Calculated properties

[DFT-LDA] zinc(II) selenide (ZnSe) (space group P63mc, No. 186), at the lattice parameters of ZnS: calculated smallest direct gap = 1.586 eV [observed: unstrained ZnSe (wurtzite, P63mc): band gap 2.83 eV]
[GGA-PBE] CdCoBr4, free-standing 2D crystal, -1% equibiaxial in-plane strain: largest local magnetic moment (spin contribution) = 2.486 μB, mean in-plane 2D stress (positive = tensile) = -0.440 N/m, density of states within about 0.2 eV of the Fermi energy = 1.115 states/eV per atom, spin polarization P close to the Fermi level = -99.25 %
[PET-OMat-S (machine-learned potential)] Ag2CoSn (space group P4/nmm, No. 129): ΔHf = 0.09 eV atom⁻¹
[GFN1-xTB (tight binding)] In5Al2P2As5 (space group R3m, No. 160), -1% uniaxial strain parallel to [0001]: energy relative to the unstrained structure = 0.508 meV atom⁻¹, longitudinal stress in uniaxial tension (+) or compression (−) = -0.624 GPa
[HSE06 hybrid DFT] lanthanum borate (LaBO3) (space group Pnma, No. 62): calculated band gap = 6.78 eV
[r2SCAN+D3(BJ)] Ba2PbBi2 (space group Cmc21, No. 36) (remark: doubtful: it includes the strain energy of another functional's geometry): ΔHf = -0.86 eV atom⁻¹
[PET-OMat-S (machine-learned potential)] TaHf2NbGe4 (space group Pmmm, No. 47): GH = 39.68 GPa, E_Hill = 108.1 GPa
[GGA-PBEsol] alpha-quartz GeO2 (space group P3121): ΔHf = -1.70 eV atom⁻¹ [observed: formation enthalpy -132.58 kcal/mol (hexagonal, 298 K, fluorine bomb calorimetry)]
[PET-OMAD-S (machine-learned potential)] KYAg10 (space group P6/mmm, No. 191): volume per atom = 20.2 A^3/atom
[GGA-PBEsol] Na2TaNbO6 (space group P4/m, No. 83): ΔHf = -2.64 eV atom⁻¹
[optB88-vdW] delafossite CuRhO2 (space group R-3m), +1.6% uniaxial strain along [1-100], other dimensions held (remark: doubtful): hole effective mass mh* harmonically averaged over directions = 1.947 m_0
[GGA-PBEsol] CSi2O6 (space group C222, No. 21), at 2 GPa: volume per atom = 11.5 A^3/atom
[r2SCAN meta-GGA] Co7PtPd6 (space group P4/mmm, No. 123), at 16 GPa: density of states within about 0.4 eV of the Fermi energy = 0.821 states/eV per atom, spin polarization P close to the Fermi level = -69.74 %, largest local magnetic moment (spin contribution) = 2.041 μB
[mBJ] A-type Y2O3 (space group P-3m1), on the lattice of Gd2O3: calculated band gap = 5.42 eV [observed: unstrained Y2O3 (cubic, Ia-3): band gap 5.6 eV]
[r2SCAN meta-GGA] Ca2NbSnO6 (space group I4/m, No. 87), at 2.5 GPa: density of states within about 0.2 eV of the Fermi energy = 0.687 states/eV per atom
[GGA-PBE] ScInSe2Te, sheet (remark: doubtful): EA = 5.39 eV